Simulation summary

Ca2Au4AlSi3 (space group P-4m2) by DFT (r2SCAN) → enthalpy of formation -0.56 eV atom⁻¹
orthorhombic CsKFe<sub>4</sub>S<sub>6</sub> (space group #38) by hybrid DFT (HSE06) → computed energy band gap 2.45 eV
tetragonal Li<sub>7</sub>O<sub>2</sub>Cl<sub>3</sub> (space group #139) by DFT (r2SCAN) → effective mass of electrons in the (001) plane 0.56 m_e, electron m* (∥ c) 0.62 m_e
tetragonal Sc<sub>2</sub>MgGaC (space group #123) by DFT (r2SCAN) → interband ε<sub>2</sub> at 3 eV 15, interband ε<sub>2</sub> at 5 eV 7.4